Computed values

crystal; system; theory; remark; result
amorphous Si3N4 surface with 4.3 NH2 nm⁻² and 4.3 NH nm⁻²; imidazole adsorbed, simulation cell cross-section 1.16 nm²; r2SCAN+rVV10; "one patch of a glass that a learned potential made; the slab has a lower form"; "shortest H–N distance between the molecule and the surface (H in the molecule, N in the surface) 2.04 Å; shortest N–H distance between the molecule and the surface (N in the molecule, H in the surface) 2.25 Å; net Bader charge of the adsorbed molecule -0.02 e"
NH2/OH/NH-terminated amorphous Si2N2O (1.7, 3.4 and 3.4 groups/nm², respectively); aniline adsorbed, simulation cell cross-section 1.18 nm²; r2SCAN+rVV10; "one patch of a glass that a learned potential made; the slab has a lower form"; "shortest H–N distance between the molecule and the surface (H in the molecule, N in the surface) 2.06 Å; net Bader charge of the adsorbed molecule 0.02 e"
AlN(0001) with 0.75 ML NH2 + 0.25 ML NH3 on the surface Al atoms; tris(acetylacetonato)ruthenium adsorbed, simulation cell cross-section 1.00 nm²; r2SCAN+rVV10; "crowded by its periodic images; the polar slab has an unscreened field"; "shortest H–N distance between the molecule and the surface (H in the molecule, N in the surface) 2.59 Å; net Bader charge of the adsorbed molecule -0.03 e"